Calculated properties

| crystal | space group | method | R at λ = 450 nm [%] | R at λ = 550 nm [%] | R at λ = 633 nm [%] | R at λ = 650 nm [%] |
|---|---|---|---|---|---|---|
| SrYb2(PO4)2·2H2O | C2/m | DFT (r2SCAN) | 7 | 6 | 9 | 9 |